{"compound": "(0001) face of wurtzite-structure ZnO after hydroxylation, carrying 5.6 OH bridges per nm²", "system": "surface Zn atom (bonded to 4 O; 1.3 Å below the adsorbate-free surface's top heavy atom) beside intact adsorbed SiH4, surface coverage 0.92 nm⁻²", "method": "PBEsol ΔSCF on r²SCAN+rVV10 geometries", "remark": "its lab check passed, but had no case like this; the slab has an unscreened polarization field; the slab's own field lowers the top's lines by roughly 0.2 eV against the substrate's; at best metastable, as a reacted form is lower; a bond of the surface opens", "XPS chemical shift of Zn 2p3/2 from the substrate component [eV]": 0.35}